anti-ThCr2Si2-type Gd$_{2}$BiO$_{2}$, +0.5% uniaxial strain along [001]
functional: HSE06
density of electronic states g(E) within roughly 0.2 eV on either side of the Fermi level: 0.106 states/eV per atom
spin polarization near E$_{F}$: -1.53 %
largest atomic spin magnetic moment: 6.932 μB
strain energy: 0.148 meV per atom
σ (uniaxial, tension positive): 0.473 GPa

SrMgSi$_{3}$ [I$\bar{4}$m2], on the lattice of SrMgAl3
functional: AM05+SOC
density of electronic states g(E) within roughly 0.2 eV on either side of the Fermi level: 0.312 states/eV per atom

TiPd$_{3}$Zn$_{2}$ [P4/mmm]
functional: optB86b-vdW
density of electronic states g(E) within roughly 0.2 eV on either side of the Fermi level: 0.560 states/eV per atom
spin polarization near E$_{F}$: -3.20 %
largest atomic spin magnetic moment: 0.247 μB

Mg$_{6}$AuZn [I4/mmm]
functional: optB88-vdW
density of electronic states g(E) within roughly 0.2 eV on either side of the Fermi level: 0.353 states/eV per atom

Gd$_{3}$Te$_{2}$Se [P$\bar{3}$m1]
functional: HSE06
remark: not the ground state
density of electronic states g(E) within roughly 0.2 eV on either side of the Fermi level: 0.408 states/eV per atom
spin polarization near E$_{F}$: 29.54 %
polycrystalline shear modulus in the Voigt-Reuss-Hill approximation: 30.25 GPa
Young's modulus (Voigt–Reuss–Hill average): 78.89 GPa
single-crystal elastic constant C11: 106.8 GPa
single-crystal elastic constant C12: 36.38 GPa

Ti$_{2}$RuZn [P4/mmm]
functional: HSE06
density of electronic states g(E) within roughly 0.2 eV on either side of the Fermi level: 0.247 states/eV per atom
avg. Fermi velocity v$_{F}$: 3.489 10⁵ m/s
polycrystalline shear modulus in the Voigt-Reuss-Hill approximation: 93.85 GPa
Young's modulus (Voigt–Reuss–Hill average): 238.1 GPa
single-crystal elastic constant C11: 326.2 GPa
single-crystal elastic constant C12: 102.5 GPa

Zr$_{4}$PdAu [P4/mmm]
functional: HISS
density of electronic states g(E) within roughly 0.2 eV on either side of the Fermi level: 0.477 states/eV per atom

TiNb$_{2}$Mo$_{3}$ [Cmm2]
functional: TPSS
density of electronic states g(E) within roughly 0.2 eV on either side of the Fermi level: 1.015 states/eV per atom